Simulation summary

## Zr3Pd3Zn2Al in #38
DFT-r2SCAN results
imaginary part of the interband dielectric function at 0.5 eV: 73
imaginary part of the interband dielectric function at 0.75 eV: 35
imaginary part of the interband dielectric function at 1 eV: 25
imaginary part of the interband dielectric function at 1.25 eV: 25
imaginary part of the interband dielectric function at 1.5 eV: 26
imaginary part of the interband dielectric function at 2 eV: 25

## ZrNi2Ir in #123
DFT-r2SCAN results
orbital-resolved DOS at EF for Zr 4d (eV⁻¹ per Zr atom): 0.17
orbital-resolved DOS at EF for Ni 3d (eV⁻¹ per Ni atom): 0.88
orbital-resolved DOS at EF for Ir 5d (eV⁻¹ per Ir atom): 0.57

## Ca3In2NpN6 in #12
DFT-r2SCAN results
conduction-band effective mass: 2.40 m0

## PtAuZn6 in #166
DFT-r2SCAN results
average Bader charge of Pt: -1.18 e
average Bader charge of Au: -0.99 e
average Bader charge of Zn: 0.36 e

## YScAg4 in #123
DFT-r2SCAN results
average Bader charge of Y: 1.65 e
average Bader charge of Sc: 1.59 e
average Bader charge of Ag: -0.81 e

## TiCo2Pt in #123
DFT-r2SCAN results
unscreened plasma energy of the conduction electrons: 3.81 eV
position of the lowest plasmon resonance: 11.81 eV
solar-weighted absorptance of an optically thick sample: 40 %
visible light transmittance of a 10 nm film: 8 %
width of the hyperbolic frequency range: 0.00 eV
average imaginary part of the interband relative permittivity (800–2500 nm): 21

## CaPb2IrO6 in P21/c
DFT-HSE06 results
theoretical band gap Eg: 0.65 eV

## Tl2AgSbCl6 in P21/c
r2SCAN+rVV10 results
shortest Sb–Cl distance: 2.65 Å
shortest Ag–Cl distance: 2.69 Å
shortest Tl–Cl distance: 3.20 Å

## LiMgAlF6 in #150
DFT-r2SCAN results
density of states effective mass for electrons: 0.58 m0
Nc at 300 K: 1.1e+19 cm^-3
gap to the next-higher conduction band: 2.69 eV
mh: 20 m0
valence band DOS mass: 29 m0
effective valence band density of states (300 K): 3.8e+21 cm^-3

## Cs4ZrO4 in P21/c
r2SCAN+rVV10 results
average Bader charge of Cs: 0.80 e
average Bader charge of Zr: 2.39 e
average Bader charge of O: -1.40 e

## FrCoO2 in #63
r2SCAN+U results
formation energy: -1.34 eV per atom

## Th6Mn23-type Zr6Fe23 in Fm-3m
DFT-r2SCAN results
logarithmic derivative of the magnetic moment with respect to volume: 0.82
bulk modulus (K): 147 GPa

## NbRh4Ga3 in #51
DFT-r2SCAN results
unscreened plasma energy of the conduction electrons: 3.07 eV
minimum Drude plasma frequency over polarization directions: 1.77 eV
position of the lowest plasmon resonance: 18.18 eV
solar-weighted absorptance of an optically thick sample: 46 %
visible light transmittance of a 10 nm film: 24 %
width of the hyperbolic frequency range: 0.00 eV

## LuUF6 in #225
DFT-HSE06 results
theoretical band gap Eg: 2.19 eV

## K2PdC2 in P-3m1
DFT-r2SCAN results
conduction-band effective mass: 0.42 m0

## LaRuAl11 in #12
DFT-r2SCAN results
intensity reflection coefficient at 450 nm: 66 %
intensity reflection coefficient at 550 nm: 69 %
intensity reflection coefficient at 633 nm: 71 %
intensity reflection coefficient at 650 nm: 71 %

## Ba2Sn3Bi4 in P-1
r2SCAN+rVV10 results
bulk modulus B0: 36 GPa

## HgCrMoF6 in #163
r2SCAN+U results
average Bader volume per Hg atom: 49.3 Å^3
average Bader volume per Cr atom: 7.7 Å^3
average Bader volume per Mo atom: 13.7 Å^3
average Bader volume per F atom: 15.9 Å^3

## Sr4Pt3Cu in #25
DFT-r2SCAN results
number of 5d electrons per platinum atom in filled states: 9.5
occupied Pt 5d band center relative to the Fermi level: -2.64 eV
number of 3d electrons per copper atom in filled states: 9.9
occupied Cu 3d band center relative to the Fermi level: -2.80 eV

## Ta2IrSe6 in C2/m, 193Ir Mössbauer spectrum
r2SCAN+rVV10 results
chemical isomer shift of Ir relative to iridium metal: -1.14 mm/s

## Sr3CuAg in C2/m
DFT-r2SCAN results
width of the hyperbolic frequency range: 0.00 eV
average imaginary part of the interband relative permittivity (800–2500 nm): 32

## MnCu5Sn2 in #123
DFT-r2SCAN results
density of states at the Fermi level: 0.27 per eV per atom

## defect chalcopyrite HgIn2Se4
r2SCAN+rVV10 results
Vzz at the Se nucleus: -13.3 ×10²¹ V/m²
EFG asymmetry (Se): 0.39

## BaGd2S4 in Pnma
r2SCAN+rVV10 results
bulk modulus B0: 61 GPa

## SrAcAlS4 in #11
r2SCAN+rVV10 shifted to the HSE06 gap results
nb(589 nm): 2.29
refractive index at 589 nm in a direction 46° from the a axis: 2.31
refractive index (589 nm, 28° from c): 2.34

## BaNiPu2S4 in Cmcm
DFT-r2SCAN results
average Bader charge of Ba: 1.45 e
average Bader charge of Ni: 0.27 e
average Bader charge of Pu: 1.70 e
average Bader charge of S: -1.28 e

## Ca5Bi3O12 in #189
DFT-r2SCAN results
orbital-resolved DOS at EF for Ca 3d (eV⁻¹ per Ca atom): 0.013
orbital-resolved DOS at EF for Bi 6s (eV⁻¹ per Bi atom): 0.24
orbital-resolved DOS at EF for Bi 6p (eV⁻¹ per Bi atom): 0.007
orbital-resolved DOS at EF for O 2p (eV⁻¹ per O atom): 0.14

## HoCo2Si2 in I4/mmm
DFT-r2SCAN results
formation energy: -0.78 eV per atom

## Cr2P3TeO12 in #9
r2SCAN+U results
shortest P–O distance: 1.50 Å
shortest Cr–O distance: 1.90 Å
shortest Te–O distance: 2.11 Å

## MgPt4Al3 in Pmma
DFT-r2SCAN results
average Bader charge of Mg: 1.64 e
average Bader charge of Pt: -1.98 e
average Bader charge of Al: 2.09 e

## TbSb3S6 in P21/m
r2SCAN+rVV10 results
remark: 4f levels left out
energy above the hull (EAH): 3 meV/atom
calculated density: 4.87 g/cm^3
DFT+SOC formation energy: -0.840 eV per atom

## Pd5Te2 in #12
DFT-r2SCAN results
average Bader volume per Pd atom: 16.4 Å^3
average Bader volume per Te atom: 20.2 Å^3